DFT results

LAK ΔSCF on r2SCAN geometries gives a Zn atom (with a share of the trapped electrons; neighbours O at 2.03, 2.04, 2.09 and 2.26 Å; nearest metal In at 2.64 Å; 1.91 Å from the defect) at an O vacancy (charge 0; the missing O was bonded to 1 In, 1 Ga and 2 Zn; nearest metals In at 1.7 Å, Zn at 1.9 Å, Zn at 2.1 Å, Ga at 2.6 Å and In at 3.3 Å) in amorphous InGaZnO4 (remark: not checked against measurements; a learned potential made the glass) a core-level Zn 2p binding-energy shift (relative to its element's mean in the defect-free film) of -0.22 eV. LAK ΔSCF on r2SCAN geometries predicts that the metal atom (of those within 4 Å) whose 1s level changes most at an O vacancy (charge +2) in amorphous 1:3:6 indium-gallium-zinc oxide (remark: not checked against measurements; a learned potential made the glass; without the cell's charged background, about 0.2 eV higher per unit of positive charge; some sites aren't minima in HSE06; some sites include a lasting rearrangement of the glass) has a core-level Zn 2p binding-energy shift (relative to its element's mean in the defect-free film, mean over 12 sites where that is Zn) of 0.46 eV, a core-level Zn 2p binding-energy shift (relative to its element's mean in the defect-free film, lowest of 12 sites where that is Zn) of -0.66 eV, a core-level Zn 2p binding-energy shift (relative to its element's mean in the defect-free film, highest of 12 sites where that is Zn) of 1.11 eV, a core-level Zn 2p binding-energy shift (relative to its element's mean in the defect-free film, mean over the 9 sites where it's bonded to 3 O) of 0.65 eV and a core-level Zn 2p binding-energy shift (relative to its element's mean in the defect-free film, mean over the 3 sites where it's bonded to 4 O) of -0.09 eV. HSE06 ΔSCF on r2SCAN geometries gives a Zn atom (neighbours O at 1.90, 1.93, 1.94 and 2.03 Å; nearest metal Zn at 2.90 Å; 2.32 Å from the defect) at interstitial H (charge +1; as a hydroxyl; nearest metals Zn at 2.3 Å, Zn at 2.6 Å, In at 2.6 Å, In at 2.6 Å and Ga at 2.8 Å) in amorphous 5:1:3 indium-gallium-zinc oxide (remark: not checked against measurements; a learned potential made the glass; without the cell's charged background, about 0.2 eV higher per unit of positive charge) a core-level Zn 2p binding-energy shift (relative to its element's mean in the defect-free film) of -0.20 eV. HSE06 ΔSCF on r2SCAN geometries gives a metal with a share of the trapped electrons at an O vacancy (charge 0) in amorphous 1:1:2 indium-gallium-zinc oxide (remark: not checked against measurements; a learned potential made the glass; some sites may ionize in a larger cell; most sites include a lasting rearrangement of the glass) a core-level Zn 2p binding-energy shift (relative to its element's mean in the defect-free film, mean over 5 sites where that is Zn) of -0.19 eV, a core-level Zn 2p binding-energy shift (relative to its element's mean in the defect-free film, lowest of 5 sites where that is Zn) of -0.50 eV, a core-level Zn 2p binding-energy shift (relative to its element's mean in the defect-free film, highest of 5 sites where that is Zn) of 0.23 eV and a scatter (1σ) of the core-level Zn 2p binding-energy shift (over 5 sites where that is Zn) of 0.33 eV. HSE06 ΔSCF on r2SCAN geometries gives a Zn atom (neighbours O at 1.91, 1.92, 2.04 and 2.39 Å; nearest metal Zn at 2.97 Å; 2.15 Å from the defect) at an O vacancy (charge +2; the missing O was bonded to 1 In, 1 Ga and 1 Zn; nearest metals Zn at 2.1 Å, Ga at 2.7 Å, In at 2.9 Å, Zn at 3.4 Å and Ga at 3.5 Å) in amorphous 1:2:1 indium-gallium-zinc oxide (remark: not checked against measurements; a learned potential made the glass; includes a lasting rearrangement of the glass; without the cell's charged background, about 0.2 eV higher per unit of positive charge) a core-level Zn 2p binding-energy shift (relative to its element's mean in the defect-free film) of 0.77 eV. LAK ΔSCF on r2SCAN geometries predicts that the metal atom (of those within 4 Å) whose 1s level changes most at an O vacancy (charge +2) in amorphous ternary oxide containing gallium and zinc in a mole ratio of 1 to 2 (remark: not checked against measurements; a learned potential made the glass; without the cell's charged background, about 0.2 eV higher per unit of positive charge; some sites include a lasting rearrangement of the glass) has a core-level Zn 2p binding-energy shift (relative to its element's mean in the defect-free film, mean over 6 sites where that is Zn) of 0.59 eV, a core-level Zn 2p binding-energy shift (relative to its element's mean in the defect-free film, lowest of 6 sites where that is Zn) of 0.16 eV and a core-level Zn 2p binding-energy shift (relative to its element's mean in the defect-free film, highest of 6 sites where that is Zn) of 1.09 eV. HSE06 ΔSCF on r2SCAN geometries gives a Zn atom (neighbours O at 1.95, 2.00, 2.01 and 2.05 Å; nearest metal In at 3.00 Å) in amorphous ternary oxide containing indium and zinc in a mole ratio of 1 to 1 (pristine, quenched model 2) (remark: not checked against measurements; a learned potential made the glass) a core-level Zn 2p binding-energy shift (relative to its element's mean in the defect-free film) of 0.33 eV. r2SCAN ΔSCF gives the metal atom (of those within 4 Å) whose 1s level changes most at interstitial H (charge +1) in amorphous ternary oxide containing gallium and zinc in a mole ratio of 1 to 5 (remark: not checked against measurements; a learned potential made the glass; without the cell's charged background, about 0.2 eV higher per unit of positive charge; some sites include a lasting rearrangement of the glass) a core-level Zn 2p binding-energy shift (relative to its element's mean in the defect-free film, mean over 6 sites where that is Zn) of 0.20 eV, a core-level Zn 2p binding-energy shift (relative to its element's mean in the defect-free film, lowest of 6 sites where that is Zn) of -0.14 eV and a core-level Zn 2p binding-energy shift (relative to its element's mean in the defect-free film, highest of 6 sites where that is Zn) of 0.65 eV. HSE06 ΔSCF on r2SCAN geometries gives a Zn atom (with a share of the trapped electrons; neighbours O at 1.93, 2.01 and 2.13 Å; nearest metal Zn at 2.66 Å; 1.6 Å from the defect) at an O vacancy (charge 0; the missing O was bonded to 1 In and 3 Zn; nearest metals Zn at 1.6 Å, Zn at 1.7 Å, In at 2.2 Å, Zn at 2.6 Å and Zn at 3.1 Å) in amorphous ternary oxide containing indium and zinc in a mole ratio of 1 to 5 (remark: not checked against measurements; a learned potential made the glass) a core-level Zn 2p binding-energy shift (relative to its element's mean in the defect-free film) of 0.00 eV. LAK ΔSCF on r2SCAN geometries predicts that a Zn atom (with a share of the trapped electrons; neighbours O at 1.87, 1.91 and 2.28 Å; nearest metal Ga at 2.51 Å; 1.9 Å from the defect) at an O vacancy holding one H (charge -1; as H on metal; the missing O was bonded to 2 Ga and 2 Zn; nearest metals Ga at 1.5 Å, Ga at 1.6 Å, Zn at 1.9 Å, Zn at 2.4 Å and Zn at 2.9 Å) in amorphous Ga-Zn oxide (Ga:Zn = 1:1) (remark: not checked against measurements; a learned potential made the glass; metals trap two of the electrons, and in HSE06 such forms are almost never as stable as charge +1; without the cell's charged background, about 0.2 eV higher per unit of positive charge) has a core-level Zn 2p binding-energy shift (relative to its element's mean in the defect-free film) of -0.24 eV. HSE06 ΔSCF on r2SCAN geometries predicts that a Zn atom (with a share of the trapped electrons; neighbours O at 1.98, 2.02 and 2.10 Å; nearest metal Ga at 2.47 Å; 1.61 Å from the defect) at an O vacancy holding one H (charge -1; as H on metal; the missing O was bonded to 1 Ga and 3 Zn; nearest metals Ga at 1.6 Å, Zn at 1.6 Å, Ga at 2.0 Å, Ga at 3.2 Å and Ga at 3.3 Å) in amorphous 1:3:2 indium-gallium-zinc oxide (remark: not checked against measurements; a learned potential made the glass; it may ionize in a larger cell; metals trap two of the electrons, and in HSE06 such forms are almost never as stable as charge +1; without the cell's charged background, about 0.2 eV higher per unit of positive charge) has a core-level Zn 2p binding-energy shift (relative to its element's mean in the defect-free film) of -0.61 eV. HSE06 ΔSCF predicts that a Zn atom (bonded to 4 O at 1.96 to 2.04 Å; 1.9 Å from the defect's centre; 1.2 Å into the amorphous HfO2 from the interface) at an O vacancy with added 2 F (charge +2; 0.9 Å into the amorphous HfO2 from the interface) in a stack of amorphous HfO2 on amorphous InGaZnO4 (remark: atoms' shifts narrowly missed their lab check; one small model of the interface; includes a wider rearrangement of the stack; atoms move off their sites; the band offset between the layers probably has the wrong sign) has a core-level Zn 2p binding-energy shift (relative to the mean line inside the amorphous InGaZnO4 without the defect) of 0.18 eV. LAK ΔSCF on r2SCAN geometries gives a Zn atom (neighbours O at 1.93, 1.93 and 2.03 Å; H at 1.66 Å; nearest metal Zn at 2.92 Å; 1.66 Å from the defect) at an O vacancy holding two H (charge 0; as two H on metals; the missing O was bonded to 4 Zn; nearest metals Zn at 1.9 Å, Zn at 2.0 Å, Zn at 2.1 Å, Zn at 2.1 Å and Zn at 3.7 Å) in amorphous In-Ga-Zn oxide (In:Ga:Zn = 1:1:4) (remark: not checked against measurements; a learned potential made the glass; includes a lasting rearrangement of the glass) a core-level Zn 2p binding-energy shift (relative to its element's mean in the defect-free film) of -0.05 eV. HSE06 ΔSCF on r2SCAN geometries predicts that a Zn atom (with a share of the trapped electrons; neighbours O at 1.95, 2.00 and 2.09 Å; nearest metal Zn at 2.50 Å; 1.59 Å from the defect) at an O vacancy (charge 0; the missing O was bonded to 1 In, 1 Ga and 2 Zn; nearest metals Zn at 1.6 Å, Ga at 1.8 Å, Zn at 1.8 Å, In at 2.9 Å and Zn at 3.4 Å) in amorphous 2:1:2 indium-gallium-zinc oxide (remark: not checked against measurements; a learned potential made the glass) has a core-level Zn 2p binding-energy shift (relative to its element's mean in the defect-free film) of -0.26 eV. PBEsol ΔSCF on r2SCAN geometries predicts that a Zn–H defect pair (Zn$_{\mathrm{Al}}$–H$_{\mathrm{i}}$) in aluminum nitride (charge 0, atom: Zn with 1 H at 1.78 Å and 4 N at 1.94 to 2.43 Å, part of the defect) (remark: such values missed their lab check, which had only other elements) has a core-level Zn 2p binding-energy shift (relative to Zn on Al's site at charge -1) of 1.32 eV. r2SCAN ΔSCF gives a Zn atom (neighbours O at 1.93, 1.98 and 2.00 Å; H at 1.69 Å; nearest metal Zn at 2.79 Å; 1.69 Å from the defect) at an O vacancy holding two H (charge +2; as one H on metal and a hydroxyl; the missing O was bonded to 1 In and 3 Zn; nearest metals Zn at 1.9 Å, Zn at 1.9 Å, In at 2.4 Å, Zn at 2.5 Å and Zn at 3.0 Å) in amorphous In-Zn oxide (In:Zn = 1:3) (remark: not checked against measurements; a learned potential made the glass; without the cell's charged background, about 0.2 eV higher per unit of positive charge) a core-level Zn 2p binding-energy shift (relative to its element's mean in the defect-free film) of 0.91 eV. PBEsol ΔSCF on r2SCAN geometries predicts that a vacancy–H defect pair (Vac$_{\mathrm{Zn}}$–H$_{\mathrm{i}}$) in zinc(II) oxide (charge -1, atom: Zn with 4 O at 1.90 to 2.04 Å, 3.1 Å from the defect) (remark: such values missed their lab check, which had only other elements) has a core-level Zn 2p binding-energy shift (relative to the perfect crystal) of -0.62 eV. LAK ΔSCF on r2SCAN geometries gives a Zn atom (neighbours O at 1.94, 1.97 and 1.99 Å; H at 1.70 Å; nearest metal In at 2.97 Å; 1.7 Å from the defect) at an O vacancy holding one H (charge +1; as H on metal; the missing O was bonded to 1 In, 1 Ga and 2 Zn; nearest metals Zn at 1.8 Å, Zn at 2.1 Å, In at 2.5 Å, Ga at 2.9 Å and Zn at 3.4 Å) in amorphous 4:2:3 indium-gallium-zinc oxide (remark: not checked against measurements; a learned potential made the glass; without the cell's charged background, about 0.2 eV higher per unit of positive charge) a core-level Zn 2p binding-energy shift (relative to its element's mean in the defect-free film) of 0.28 eV. HSE06 ΔSCF predicts that a Zn atom (bonded to 1 H at 1.70 Å and 3 O at 1.94 to 2.12 Å; bonded to the added H; 0.4 Å into the amorphous InGaZn4O7 from the interface) at an O vacancy with added 2 H (charge +2; 1.2 Å into the amorphous Al2O3 from the interface) in a stack of amorphous InGaZn$_{4}$O$_{7}$ with an amorphous Al$_{2}$O$_{3}$ overlayer (remark: atoms' shifts narrowly missed their lab check; one small model of the interface; includes a wider rearrangement of the stack) has a core-level Zn 2p binding-energy shift (relative to the same atom without the defect) of 0.91 eV. r2SCAN ΔSCF gives a Zn atom (neighbours O at 1.90, 1.97 and 2.01 Å; H at 1.65 Å; nearest metal Ga at 2.89 Å; 1.65 Å from the defect) at interstitial H (charge -1; as H on metal; nearest metals Zn at 1.7 Å, Ga at 1.7 Å, Zn at 2.3 Å, Zn at 2.7 Å and Ga at 3.1 Å) in amorphous 4:1:1 indium-gallium-zinc oxide (remark: not checked against measurements; a learned potential made the glass; usually not the lowest form at this charge; without the cell's charged background, about 0.2 eV higher per unit of positive charge) a core-level Zn 2p binding-energy shift (relative to its element's mean in the defect-free film) of 0.09 eV. LAK ΔSCF on r2SCAN geometries predicts that a Zn atom (neighbours O at 1.93, 1.95, 1.97 and 1.98 Å; nearest metal In at 3.13 Å) in amorphous ternary oxide containing indium and zinc in a mole ratio of 2 to 1 (pristine, quenched model 2) (remark: not checked against measurements; a learned potential made the glass) has a core-level Zn 2p binding-energy shift (relative to its element's mean in the defect-free film) of -0.50 eV. LAK ΔSCF on r2SCAN geometries predicts that a Zn atom (neighbours O at 1.90, 1.99 and 2.09 Å; H at 1.65 Å; nearest metal Zn at 2.77 Å; 1.65 Å from the defect) at an O vacancy holding one H (charge +1; as H on metal; the missing O was bonded to 1 In, 1 Ga and 2 Zn; nearest metals Zn at 2.0 Å, Zn at 2.0 Å, In at 2.5 Å, Ga at 2.9 Å and Ga at 3.2 Å) in amorphous 3:1:2 indium-gallium-zinc oxide (remark: not checked against measurements; a learned potential made the glass; without the cell's charged background, about 0.2 eV higher per unit of positive charge) has a core-level Zn 2p binding-energy shift (relative to its element's mean in the defect-free film) of 0.18 eV. HSE06 ΔSCF on r2SCAN geometries predicts that a Zn atom (neighbours O at 2.04, 2.07, 2.23, 2.29 and 2.39 Å; H at 1.71 Å; nearest metal Zn at 2.74 Å; 1.71 Å from the defect) at an O vacancy holding two H (charge 0; as two H on metals; the missing O was bonded to 2 In and 2 Zn; nearest metals Zn at 1.9 Å, In at 2.1 Å, In at 2.2 Å, Zn at 3.0 Å and Zn at 3.3 Å) in amorphous ternary oxide containing indium and zinc in a mole ratio of 1 to 2 (remark: not checked against measurements; a learned potential made the glass) has a core-level Zn 2p binding-energy shift (relative to its element's mean in the defect-free film) of -0.29 eV.